Computed values

At the GGA-PBE level, a freestanding sheet of PtPdSe2S2 (uniaxial strain εxx = +1%, x ∥ shortest lattice vector) (remark: doubtful) shows an electron affinity of 4.46 eV.
According to HSE06@PBE, a freestanding sheet of HfSSe (in-plane strain: -1%, biaxial) has an electron affinity of 4.65 eV.
At the PW91 level, a freestanding sheet of ordered Sb2S1.5Se0.5Te (uniaxial strain εxx = +4%, x ∥ shortest lattice vector) (remark: doubtful) shows an electron affinity of 4.82 eV.
At the r²SCAN level, a sheet of WSSe (-1.2% biaxial strain in its plane) (remark: doubtful) shows an electron affinity of 3.97 eV.
At the LAK level, a freestanding sheet of ordered Sn0.5Ge0.5Se (in-plane strain: +4.8%, biaxial) (remark: doubtful) shows an electron affinity of 3.66 eV.
At the PBE+D3(BJ) level, a freestanding sheet of Cd2AsI (remark: doubtful) shows an electron affinity of 3.93 eV.
According to GGA-PBEsol, a sheet of Nb4SiTe4 has an electron affinity of 4.74 eV.
According to WC, a sheet of MgIn2Se4 has an electron affinity of 4.53 eV.